{"compound": "Ga2GeIr2", "space_group": "Pbcn", "method": "r²SCAN", "energy of formation [eV/atom]": -0.45}
{"compound": "BMg3Pt5", "space_group": "P-62m", "method": "r²SCAN", "energy of formation [eV/atom]": -0.72}